Simulation summary

Formula  Space group  Method  net spin moment [μB/atom]
PbBiFeHfO6  R3  r2SCAN+U  0.0
trigonal C$_{2}$Y$_{3}$  P$\bar{3}$m1  r²SCAN  0.0
rhombohedral Al$_{4}$BeSb$_{4}$Te$_{4}$Zn$_{3}$  R3m  r2SCAN+rVV10  0.0
cubic AuCl  F$\bar{4}$3m  r2SCAN+rVV10  0.0